fragmentation of adsorbed COOH into CO and OH adspecies on Si-terminated NiSi2(111) by rev-vdW-DF2 (remark: not checked against measurements) → reaction energy (each species adsorbed separately) -0.35 eV
α-quartz SiO2(0001) with 9.7 geminal silanols per nm², etch step (*O)2SiF(OH) + HF(g) + NH3(g) → (*O)2SiF2 + H2O(g) + NH3(g) (HF replacing OH, with NH3 as the proton's relay), 1.44 nm² cell by RPBE//r2SCAN+rVV10 (remark: not checked against measurements) → reaction energy (from the separated reactants to the separated products) -0.08 eV, reaction energy (from the separated reactants to the adsorbed products, before desorption) -0.28 eV, desorption energy of both gaseous products 0.20 eV